Simulation summary

When a substitutional fluorine impurity at the oxygen site (F_O) in Ca4P6O19 in P-1 (site 2i at 0.18 0.97 0.44, in the growth that favours it most) is calculated with r2SCAN with HSE06 band edges, the formation energy in the +1 charge state with the Fermi level at the valence band maximum is -2.62 eV, the formation energy in the 0 charge state with the Fermi level at the valence band maximum is 2.42 eV and the formation energy in the -1 charge state with the Fermi level at the valence band maximum is 6.35 eV. We ran r2SCAN+rVV10 on the (110) facet of AgInTeSe in Cc (terminated by Te over In, from the bulk band edges) and found that its ionization energy is 5.35 eV. When a neutral C vacancy in Ti4C3N in Pm-3m (C-rich) is calculated with r²SCAN, the E_form is 0.77 eV. When a defect pair of hydrogen in an interstitial position and an oxygen-site vacancy (H_i–V_O) in m-hafnia is calculated with r²SCAN (remark: at or just beyond a band edge in HSE06), the trap level E_t − E_v (2-/3-) is 4.89 eV.